| Compound | Functional | Remark | ΔE of reaction with adsorbates at infinite separation [eV] |
|---|---|---|---|
| reaction Ti(CH3)Cl3* + H* → Ti(CH3)Cl2* + HCl* on Al-terminated γ-TiAl(110) | RPBE//rev-vdW-DF2 | this method puts whole depositions too far uphill; may include the slab's own magnetism | 1.74 |